First-principles data

Formula, Space group, Case, Functional, Result
PbCd2NpO6, "R3, rhombohedral", -, HSE06 hybrid DFT, theoretical bandgap energy 2.91 eV
RaSrCu3AmO7, "Pmm2, orthorhombic", -, r2SCAN meta-GGA, theoretical bandgap energy 0.00 eV
SrMg6Ga4, "P-6m2, hexagonal", -, r2SCAN meta-GGA, mean atomic volume 21.7 Å³ per atom
LuPt, Pnma, -, r2SCAN meta-GGA, electronic density of states N(E_F) with SO coupling 0.52 per eV per atom; atomization energy per atom with SOC 6.01 eV per atom
Bi2TiO5, Cmc21, -, r2SCAN meta-GGA, electron effective mass along b 0.46 m_0; electron effective mass along the c axis 0.57 m_0; electron effective mass along [100] 0.88 m_0
Hf4TlInC2, "P-6m2, hexagonal", -, r2SCAN meta-GGA, Hf 5d orbital occupancy per atom 2.9; Tl 6s orbital occupancy per atom 1.3; occupied Tl 6s band center relative to the Fermi level -6.63 eV; Tl 6p orbital occupancy per atom 2.2; occupied Tl 6p band center relative to the Fermi level -2.61 eV; In 5s orbital occupancy per atom 1.1
EuZn2, Imma, -, r2SCAN meta-GGA, ΔE_f -0.32 eV per atom
HfTiRh4Zn2, "P4/mmm, tetragonal", -, r2SCAN meta-GGA, bulk modulus B_0 206 GPa
Na2Mn(SO4)2·2H2O, P21/c, -, r2SCAN+U, n-type DOS effective mass 0.53 m_0; effective density of states at the conduction band edge at 300 K 9.7e+18 per cm³; ΔE to next CB (same spin) 0.35 eV; effective mass of a hole (m*_h) 28 m_0; hole DOS mass m_dh 11 m_0; VB effective density of states at 300 K 9.3e+20 per cm³
AgAlSiSe4, "I-4, tetragonal", -, r2SCAN+rVV10, average electron effective mass 0.28 m_0
Cr2O5, P212121, -, r2SCAN+U, spontaneous magnetization 0.24 T
La3BiPN, "P2_1/m, monoclinic", -, r2SCAN+rVV10, mean Bader effective charge Q_B of La 1.68 e; mean Bader effective charge Q_B of Bi -1.64 e; mean Bader effective charge Q_B of P -1.73 e; mean Bader effective charge Q_B of N -1.67 e
RuPtGaAl, "F-43m, cubic", 99Ru nuclear gamma resonance (NGR) spectrum, r2SCAN meta-GGA, isomeric shift of ruthenium referred to Ru metal -0.66 mm/s; ruthenium nuclear quadrupole coupling e²Qq 0.00 mm/s
SrGeSeO6, P312, -, r2SCAN meta-GGA, ΔE_f -1.73 eV per atom
Ti4PtC2, "Cmcm, orthorhombic", -, r2SCAN meta-GGA, "unscreened plasma frequency 3.47 eV; Fermi-surface rms average of v_F 3.62 ×10⁵ m/s; ρλ 15.9 ×10⁻¹⁶ Ω m²; ħω_p,min 1.93 eV; largest principal value of ω_p 5.16 eV; ρ_0λ along the best axis 7.71 ×10⁻¹⁶ Ω m²"
RaHfF6, "R-3m, rhombohedral", -, HSE06 hybrid DFT, theoretical bandgap energy 9.18 eV
RbHoTe2, "R-3m, rhombohedral", -, r2SCAN+rVV10 shifted to the HSE06 gap, RI at 589 nm (polarization ⊥ c) 2.81; refractive index along the c axis at 589 nm 2.56
Al2SnO(BO3)2, "R32, rhombohedral", -, r2SCAN meta-GGA, mean atomic volume 13.9 Å³ per atom
Ca2Zn6Si3, "P-62m, hexagonal", -, r2SCAN meta-GGA, mean Bader effective charge Q_B of Ca 1.39 e; mean Bader effective charge Q_B of Zn -0.03 e; mean Bader effective charge Q_B of Si -0.87 e
Sb5Se, Imm2, -, r2SCAN+rVV10, ΔE_f 0.01 eV per atom
Zr4P3S, "R-3m, rhombohedral", -, r2SCAN meta-GGA, interband imaginary permittivity ε″ at 0.5 eV 44; interband imaginary permittivity ε″ at 0.75 eV 26; interband imaginary permittivity ε″ at 1 eV 22; interband imaginary permittivity ε″ at 1.25 eV 25; interband imaginary permittivity ε″ at 1.5 eV 26; interband imaginary permittivity ε″ at 2 eV 10
LaMgSi, "Pnma, orthorhombic", -, r2SCAN meta-GGA, La-5d N(E_F) per eV per La atom 1.03; La-4f N(E_F) per eV per La atom 0.055; Si-3p N(E_F) per eV per Si atom 0.13
TiNb2In, "P4/mmm, tetragonal", -, r2SCAN meta-GGA, C_abs/V of a small sphere in water (400–700 nm) 12 μm²/μm³; C_abs/V of a small sphere in water (700–1350 nm) 4.2 μm²/μm³
BaAu2Ge2, "I4/mmm, tetragonal", -, r2SCAN meta-GGA, real part of the relative permittivity at 633 nm 5.5; imaginary part of the relative permittivity at 633 nm 14
Hf4MnZn3, P4/mmm, -, r2SCAN meta-GGA, average Bader volume of Hf 15.8 Å^3; average Bader volume of Mn 17.8 Å^3; average Bader volume of Zn 18.7 Å^3
CsIrPoO6, "Imma, orthorhombic", 193Ir nuclear gamma resonance (NGR) spectrum, r2SCAN meta-GGA, isomeric shift of iridium referred to Ir metal 0.48 mm/s
V3O4F2, "Pc, monoclinic", -, r2SCAN+U, theoretical bandgap energy 0.51 eV
Zr2TiNi3PdAs4, "Pm, monoclinic", -, r2SCAN meta-GGA, Ni–As nearest-neighbor distance 2.35 Å; Pd–As nearest-neighbor distance 2.51 Å; Ti–As nearest-neighbor distance 2.51 Å; Zr–As nearest-neighbor distance 2.73 Å
Ba2GdMoO6, "C2/m, monoclinic", -, r2SCAN+U, Gd quadrupolar coupling constant C_Q (absolute value) 202 MHz; Gd NQR frequency ν_NQR (highest line) 101 MHz; electric field gradient (EFG) V_zz at molybdenum nuclei 6.51 ×10²¹ V/m²; EFG asymmetry (Mo) 0.07; Mo quadrupolar coupling constant C_Q (absolute value) 3.46 MHz; Mo NQR frequency ν_NQR (highest line) 1.04 MHz
Cu2MoBr6, "C2/m, monoclinic", -, r2SCAN+U+rVV10, ρλ product along the least favorable axis 114 ×10⁻¹⁶ Ω m²; transport spin polarisation -100 %
WMoCr2, Fm-3m, -, r2SCAN meta-GGA, electronic density of states N(E_F) with SO coupling 0.47 per eV per atom
CsTl4Br5, "Immm, orthorhombic", -, r2SCAN+rVV10, E above hull 44 meV per atom; cohesive energy E_c 2.89 eV per atom; density 5.90 g/cm³; formation energy per atom including spin-orbit coupling -1.062 eV per atom